| Formula | Symmetry | System | Functional | Remark | Result | experiment |
|---|---|---|---|---|---|---|
| Cd2HgS2Se | P3m1 | (11-20) surface, 4.3 Å film | HSE06@PBE | - | computed smallest direct gap 2.517 eV | - |
| B4 Os1 Ru1 | Pmm2, No. 25 | (110) surface, 7.3 Å thick film | vdW-DF | - | density of states within about 0.2 eV of the Fermi level 0.304 states/eV per atom | - |
| ordered Si$_{0.5}$Ge$_{0.5}$ | R-3m, No. 166 | (11-20) surface, d$_{slab}$ = 7.9 Å, hydrogen termination | DFT (PBEsol) | - | electron affinity 3.45 eV | - |
| Ba4 O12 Sn2 Ti1 Zr1 | I4/mmm, No. 139 | - | HSE06 hybrid DFT | doubtful: it includes the strain energy of another functional's geometry | energy of mixing from Ba2TiSnO6 and Ba2ZrSnO6 in the P4/mmm structure -2.434 meV/atom | - |
| HgZnS2 | R3m | (11-20) surface, 8.1 Å film | PBE+D3(BJ) | - | ionization energy 5.94 eV | - |
| ordered Ge$_{0.5}$Si$_{0.5}$O$_{2}$ | P-42$_{1}$m, No. 113 | N-for-O substitution (N$_{\mathrm{O}}$) (next to 2 Ge and 1 Si), doped with 6.25% nitrogen | DFT (PBEsol) | - | lattice constant a 4.314 Å; lattice constant c 5.605 Å; mean distance from the doped site to its 3 nearest neighbours 1.866 Å; change in volume per atom 0.833 % | - |
| Al1 Nb1 O4 | Cmmm, No. 65 | (010) surface, 12.9 Å thick film | revPBE | - | ionization energy 6.89 eV | - |
| 2H-SnS2 | P-3m1 | sheet, 5 layers | PBE+D3(BJ) | - | ionization energy 6.59 eV | SnS2 (P-3m1): ionisation energy 6.54 eV |
| rutile-type SiO$_{2}$ | - | (110) surface, 11.9 Å thick film | PET-OMat-S (machine-learned potential) | - | surface energy 1.05 J/m2 | SiO2 (phase not stated): mean surface energy 0.287 J/m² (surface free energy in vacuo) |
| Al7 As2 P2 Sb3 | R3m, No. 160 | - | MACE-MPA-0 (machine-learned potential) | - | bulk modulus 70 GPa | - |
| Nb2Mn | - | (0001) film, about 11 Å thick ({111} on the underlying cubic axes) | DFT (PBE) | - | lattice constant a 4.356 Å; mean distance to the nearest neighbour 2.636 Å; height between the outermost atoms 10.02 Å | - |
| Au3 Mg2 | P-3m1, No. 164 | (0001) surface, 16.8 Å thick film | DFT (PBEsol) | doubtful | density of states within about 0.2 eV of the Fermi level 0.378 states/eV per atom | - |
| ZnSiO3 | C2/m | (100) surface, 5.9 Å film | DFT (PBE) | - | electron affinity 4.09 eV | - |
| C1 N1 Ta1 Ti1 | R3m, No. 160 | neutral Ti-site vacancy (V$_{\mathrm{Ti}}$), 28-site supercell, all Δμ = 0 relative to the elemental phases | PET-OMAD-S (machine-learned potential) | - | defect formation energy 4.47 eV | - |
| cubic BaF$_{2}$ | - | - | r2SCAN meta-GGA | - | computed widest gap near the Fermi level 7.416 eV; computed gap between filled and empty levels 7.416 eV | band gap 10.59 eV (fluorite, low temperature) |
| LiErO2 | I41/amd | (001) surface, 7.8 Å film | DFT (PBE) | - | electron affinity 3.63 eV | - |
| BaSrH3NO6 | P-6 | - | MACE-MPA-0 (machine-learned potential) | - | elastic Debye temperature 336.5 K | - |
| Ag1 Ba2 Sb1 | Fm-3m, No. 225 | (110) surface, 11.6 Å thick film | DFT (PBEsol) | - | ionization energy 2.85 eV | - |
| O4 Sn1 Ti1 | Cmmm, No. 65 | (100) surface, 10.0 Å thick film | DFT-LDA | doubtful: it includes the strain energy of another functional's geometry | surface energy 1.37 J/m2 | - |
| Hf2 Y1 Zr1 | Pmm2, No. 25 | - | DFT (PBE) | - | density of states within about 0.4 eV of the Fermi level 1.005 states/eV per atom | - |
| Ni1 Sn2 Zn1 | P-3m1, No. 164 | - | PET-OMat-S (machine-learned potential) | - | lowest optical phonon at the zone centre (negative if imaginary) 98.73 cm⁻¹ | - |
| O5 Ta2 | Cmmm, No. 65 | (100) surface, 7.7 Å thick film | r2SCAN meta-GGA | - | ionization energy 6.75 eV | - |
| Ga1 P1 | - | - | rSCAN | - | computed band gap 1.91 eV | band gap 2.26 eV (zinc blende, indirect) |
| Cd2 S3 Se2 Zn3 | R3m, No. 160 | - | PET-OMat-S (machine-learned potential) | - | bulk modulus 56 GPa | - |